{"compound": "ordered In₀.₅Ga₀.₅Bi", "space_group": "R3m", "system": "selenium-for-bismuth substitution (next to 3 Ga and 1 In), 7.14% Se", "method": "LAK", "density of states within about 0.4 eV of the Fermi energy [states/eV per atom]": 0.127}
{"compound": "Al₃GaSb₃Bi", "space_group": "Pmm2", "system": "neutral antimony on the bismuth site, 32-atom cell, from the pure elements", "method": "DFT (PBEsol)", "formation energy [eV]": -0.46}
{"compound": "ordered Hf₀.₈Zr₀.₂S₂", "space_group": "C2/m", "system": "freestanding sheet, 2 layers", "method": "PBE+D3(BJ)", "energy of cleavage [J m⁻²]": 0.42}
{"compound": "BC8 C", "system": "(001) face, 4.5 Å film, hydrogen-capped", "method": "DFT-LDA", "CBM depth below vacuum [eV]": 1.32}